r2SCAN+rVV10 predicts that triclinic NaBr$_{7}$ in P-1, triclinic has a mean Bader basin volume (Na) of 10.0 Å³ and a mean Bader basin volume (Br) of 34.7 Å³.
r2SCAN+U predicts that monoclinic PuK$_{2}$F$_{7}$ in C2/c, monoclinic has a mean Bader basin volume (K) of 19.0 Å³, a mean Bader basin volume (Pu) of 13.0 Å³ and a mean Bader basin volume (F) of 14.0 Å³.
r2SCAN gives monoclinic AuGeTeO$_{6}$ in C2/c, monoclinic a mean Bader basin volume (Au) of 18.6 Å³, a mean Bader basin volume (Ge) of 6.2 Å³, a mean Bader basin volume (Te) of 8.7 Å³ and a mean Bader basin volume (O) of 12.8 Å³.
r2SCAN+rVV10 predicts that SrGeTe3 in P21/c has a mean Bader basin volume (Sr) of 21.2 Å³, a mean Bader basin volume (Ge) of 20.6 Å³ and a mean Bader basin volume (Te) of 46.0 Å³.